Calculated properties

PBE gives cubic BeCo2Ga in Fm-3m, cubic (in the Co2MnGa lattice) a total magnetic moment per atom of 0.00 Bohr magnetons per atom.

PBE gives tetragonal MgMoO6Pb2 in I4/m, tetragonal a lattice constant a of 5.646 Å, a cell length c of 8.113 Å, a calculated density of 8.099 g/cm3, a mean distance to the closest neighbouring atom of 2.094 Å, a minimum distance from Mo to its nearest neighbors of 1.938 Å and a distance from Mo to its farthest first-shell neighbor of 1.944 Å.